DFT results

Task: estimate the PBEsol result for AlGa₃P₃Sb (P3m1).
Answer: formation energy -0.26 eV per atom

Task: estimate the PBE result for LiI (Fm-3m) (at 4 GPa).
Answer: static εr 10.6
In the lab, LiI (Fm-3m) at ambient pressure shows a static permittivity of 16.85.

Q: What does PBE+D3(BJ) give for Pt₃Se₁₀Ti₂ (P3̄m1) (biaxially strained by -1.5% in the (112̄0) plane)?
A: The strain along the (112̄0) plane normal is 0.817 %.

Q: What does SevenNet-l3i5+D3(BJ) (machine-learned potential) give for an atomically thin sheet of ZrNBr (zirconium nitride bromide) (strained -1% along both in-plane axes)?
A: The lowest optical phonon frequency at Γ (imaginary shown as negative) is 33.17 cm^-1.

Task: estimate the rVV10 result for ordered Ta₀.₅Nb₀.₅S₂ (P6̄m2).
Answer: length of lattice vector a 3.368 angstrom, unit-cell parameter c 12.08 angstrom, volumetric mass density 5.624 g/cm³, mean distance to the closest neighbouring atom 2.502 angstrom, shortest bond length from Ta to its first coordination sphere 2.502 angstrom and maximum first-shell Ta–neighbour separation r_max 2.502 angstrom

Q: What does vdW-DF-C09 give for Ag₆AlSb (Pmm2)?
A: The DOS within ~0.2 eV of EF is 0.279 states/eV per atom.

Task: estimate the PET-MAD-S 1.6+D3(BJ) (machine-learned potential) result for ordered Ba₀.₇₅Ca₀.₂₅Br₂ (Pm3̄m) (remark: without LO-TO splitting).
Answer: maximum zone-center phonon frequency (no LO-TO splitting) 147 cm^-1

Task: estimate the LAK result for HfTi3Si4 (P21/m) (P21/m order with 40% unlike pairs) (remark: doubtful: it includes the strain energy of another functional's geometry).
Answer: E_rel (reference: P21/m ordering, 30% unlike pairs) -1.555 meV/atom